Simulation summary

1. MgLa2CoC (space group No. 123), neutral La monovacancy, 30-atom supercell: r²SCAN density of states N(E) averaged over approximately EF ± 0.4 eV 0.660 states/eV per atom
2. MgLa7 (space group No. 225): OFR2 density of states N(E) averaged over approximately EF ± 0.4 eV 1.390 states/eV per atom